{"compound": "normal Si–Si bond carrying 2 additional Cl atoms close to the interface of Si(001) with nitrided SiO2", "system": "1.2 Å from interface 1 on the Si side", "method": "HISS", "remark": "one site in one model; a metastable level in HSE06; includes a wider rearrangement of the stack; the defect moves or rebonds away from this site; the same calculation in HSE06 missed its lab check", "transition level above valence band of Si (+2/+1) [eV]": 0.74}